Simulation summary

Crystal  Space group  Theory  Remark  E_form [eV/atom]
rhombohedral Ga₂Ag₂Mg₂Ba  R-3m, No. 166  optPBE-vdW  doubtful: it includes the strain energy of another functional's geometry  -0.29
tetragonal SnNi₂Zr₂  P4₂/mnm, No. 136  vdW-DF  doubtful: it includes the strain energy of another functional's geometry  -0.49
monoclinic Cd₂Ca₄AsPSb₂  Cm, No. 8  SCAN+rVV10  -  -0.97
tetragonal Rh₅HfY₄  P4/mmm, No. 123  MACE-MPA-0 (machine-learned potential)  -  -0.86
tetragonal Tl₂KCsSe₄  I422, No. 97  HSE  -  -0.74
tetragonal Zn₂Pt₂La  I4/mmm, No. 139  PET-OMAD-S (machine-learned potential)  -  -0.76
tetragonal CuGa₃Os₄La₂C₂  I4mm, No. 107  r2SCAN+SOC  doubtful: it includes the strain energy of another functional's geometry  -0.31
orthorhombic TlO₄Br  Pnma, No. 62  MACE-MPA-0 (machine-learned potential)  -  -0.24